First-principles data

Q: What does MACE-MPA-0 (machine-learned potential) give for In₃GeBi in P2₁/m?
A: The formation energy is 0.1 eV per atom.

Task: estimate the PBEsol+DMFT result for Cr₂Hf₃C₂N₃ in I4mm.
Answer: largest lasting moment of a d shell in the paramagnet 2.989 μB and largest instantaneous moment of a d shell 3.201 μB

Task: estimate the HSE result for KCO₂H in Cmcm (ε_biax = -1% in the (100) plane).
Answer: lattice constant a 5.948 Å, lattice constant b 6.797 Å, lattice constant c 6.977 Å, density 1.981 g/cm³, mean distance to the nearest neighbour 1.513 Å and shortest distance from K to its first shell of neighbours 2.837 Å

Q: What does TASK give for AlScBr₆ in Fm-3m?
A: The mean electron effective mass is 0.52 electron masses.

Q: What does r²SCAN give for HfLaNO₂ in Pmma?
A: The lattice constant a is 5.924 Å, the lattice constant b is 3.973 Å, the lattice constant c is 5.948 Å, the density is 8.621 g/cm³, the mean distance to the nearest neighbour is 2.149 Å and the shortest distance from N to its first shell of neighbours is 2.048 Å.

Task: estimate the GGA-PBEsol result for RuZrVN2 in R3m.
Answer: volume 11 Å³ per atom

Task: estimate the GGA-PBEsol result for NbCs₃O₂S₂ in Imm2 (cell parameters taken from Cs₃VO₂S₂).
Answer: hole mass (harmonic mean over directions) 3.996 m_e

Task: estimate the MACE-MPA-0 (machine-learned potential) result for Ga₃B₂SbN₃As₃ in P31m.
Answer: elastic constant C44 23.09 GPa, Poisson's ratio (Hill average) 0.312, longitudinal speed of sound in a polycrystal 4.489 km/s, transverse speed of sound in a polycrystal 2.344 km/s and elastic Debye temperature 314.0 K

Q: What does HSE give for KHBr₂ in I4/mcm (+3% shear deformation between [001] and [100])?
A: The mean electron effective mass is 0.35 electron masses.

Task: estimate the PET-OMAD-S (machine-learned potential) result for Mg₂GeSiN₄ in I-4.
Answer: bulk modulus 162 GPa

Task: estimate the PET-OMAD-S (machine-learned potential) result for PbHg4S3Se2 in I4mm (remark: without LO-TO splitting).
Answer: highest zone-center phonon frequency 275 cm⁻¹

Task: estimate the MACE-MPA-0 (machine-learned potential) result for Mo4RuPt2Ni in Amm2.
Answer: lowest optical phonon at the zone centre (negative if imaginary) 64.78 cm⁻¹

Q: What does MS-B86bl give for Pt₂TaS₂Se₄ in P3m1 (+2% [11-20] uniaxial strain, lateral dimensions fixed)?
A: The computed band gap is 0.0 eV.

Q: What does HSE give for Pb₄SbAsBr₂ in I-4m2 (+4.5% biaxial strain in (001), no Poisson relaxation)?
A: The computed band gap is 0.2 eV.

Q: What does r²SCAN give for MgLaNi in C2/m (at 2 GPa)?
A: The volume is 22 Å³ per atom.

Task: estimate the WC result for Ni4Ru3Al in Pmmm (-0.75% biaxial strain in the (001) plane).
Answer: density of states within about 0.2 eV of the Fermi level 1.169 states/eV per atom

Q: What does HSE give for double perovskite RuLa₂LiO₆ (ε_biax = +2.4% in the (001) plane)?
A: The net magnetic moment is 0.3 μB per atom.

Task: estimate the r²SCAN result for SnRhTe in P2₁/c.
Answer: lattice constant a 6.725 Å, lattice constant b 6.642 Å, lattice constant c 6.818 Å, density 8.541 g/cm³, mean distance to the nearest neighbour 2.635 Å and β of the conventional cell 116.9 °

Task: estimate the HSE result for ZnRu₂Ca₂ in Immm.
Answer: volume 21 Å³ per atom

Q: What does rev-vdW-DF2 give for Zn₂SnCdO₄ in Imm2 (cell parameters taken from MgSnZn₂O₄)?
A: The computed smallest direct gap is 1.093 eV.

Q: What does HSE give for CuOF in C2/m?
A: The computed band gap is 0.0 eV.

Task: estimate the PBEsol0 result for C16H4Cl4N4 in P-1 (-0.5% biaxial strain in the (010) plane).
Answer: computed smallest direct gap 3.000 eV

Task: estimate the GGA-PBEsol result for CaO₆Cl₂ in C2/c.
Answer: formation energy -0.8 eV per atom
Experiment gives CaO6Cl2 (phase not stated) a formation enthalpy of -757 kJ/mol (single crystal, 298 K).

Task: estimate the HSE result for ZnCo₂Sc₃ in P4/mmm (FM state).
Answer: volume 17 Å³ per atom

Task: estimate the PET-OMat-S (machine-learned potential) result for SnPd₅Mg in P4/mmm.
Answer: elastic constant C44 62.79 GPa, Poisson's ratio (Hill average) 0.354, longitudinal speed of sound in a polycrystal 4.302 km/s, transverse speed of sound in a polycrystal 2.043 km/s and elastic Debye temperature 264.1 K

Q: What does HSE give for Ga₂B₄N₅As in P3m1 (remark: doubtful: it includes the strain energy of another functional's geometry)?
A: The formation energy is 0.1 eV per atom.

Task: estimate the r²SCAN result for Nb2Co2Al in Immm.
Answer: density of states within about 0.2 eV of the Fermi level 0.939 states/eV per atom

Q: What does r²SCAN give for Sn₂ZnMgP₄O₁₆ in C2/m (ε_biax = -1.5% in the (001) plane)?
A: The hole mass (harmonic mean over directions) is 1.910 m_e, the energy relative to the unstrained cell is 5.477 meV/atom and the mean in-plane stress, positive in tension is -4.763 GPa.

Task: estimate the GGA-PBEsol result for GeSiCSn in I2₁2₁2₁ (uniaxial strain ε = +1% along [010]) (remark: doubtful).
Answer: hole mass (harmonic mean over directions) 0.222 m_e

Q: What does PET-OMat-S (machine-learned potential) give for NiPt₂Y in P4/mmm?
A: The shear modulus (Hill average) is 64.89 GPa, the Young's modulus (Hill average) is 170.3 GPa, the elastic constant C11 is 207.2 GPa, the elastic constant C12 is 117.8 GPa, the elastic constant C13 is 122.8 GPa and the elastic constant C33 is 221.3 GPa.

Q: What does r2SCAN+SOC give for UCs₂O₂Cl₄ in C2/m (ε_biax = +1.5% in the (010) plane)?
A: The computed smallest direct gap is 2.339 eV.

Task: estimate the GGA-PBEsol result for TaMg₂O₃ in C2/m (remark: doubtful: it relaxed to a cell whose proportions differ from the given one's by over 8%).
Answer: density of states within about 0.4 eV of the Fermi level 0.314 states/eV per atom